Within PBE, L10-ordered MnGa is found to have an a of 2.718 angstrom, a length of lattice vector c of 3.649 angstrom, a density of 7.677 g/cm³, a mean NN distance of 2.650 angstrom and a closest atom–atom distance of 2.650 angstrom.
zircon-type ZrSiO4(110) surface (film thickness 9.4 Å) was studied in MACE-MPA-0+D3(BJ) (machine-learned potential), where its surface formation energy equals 1.45 J/m2.
ZnAlCrS4 in Imma was studied in HSE06, where its net magnetic moment μ equals 0.43 μB per atom.
Fe2CoNi2 in Cm was studied in rev-vdW-DF2, where its spin polarization near the Fermi level equals -52.61 % and its maximum site-projected spin moment equals 2.600 μ_B.
Within LDA, V3CN2(10-10) surface in P-3m1 (film thickness 7.6 Å) is found to have a calculated band-gap energy of 0.00 eV.
The (11-20) surface of K2PtC2 in P-3m1 (10.2 Å film) was studied in LDA, where its electron affinity equals 1.59 eV.
GeSi3C3Sn(11-20) surface in R3m (film thickness 8.4 Å) was studied in PBE (remark: doubtful: it includes the strain energy of another functional's geometry), where its surface formation energy equals 0.92 J/m2.
Within SCAN, a neutral Ta vacancy in Ti2TaN3 in P-3m1 (48-atom cell, from the pure elements) (remark: doubtful: it includes the strain energy of another functional's geometry) is found to have a defect formation energy of -0.52 eV.